Computed values

At the r²SCAN level, Mg3NbFe8 [No. 160] shows a ρλ along the worst axis of 17.2 ×10⁻¹⁶ Ω m² and a transport spin polarization Pt of 58 %.

According to r2SCAN+rVV10, Ag2BiAsTe4 [P2/m] has a ρλ along the worst axis of 64.4 ×10⁻¹⁶ Ω m².

At the r²SCAN level, Mn3Fe3Si2 [No. 160] shows a ρλ along the worst axis of 47.7 ×10⁻¹⁶ Ω m².

At the r²SCAN level, V4Ru4Rh5 [No. 87] shows a ρλ along the worst axis of 15.2 ×10⁻¹⁶ Ω m².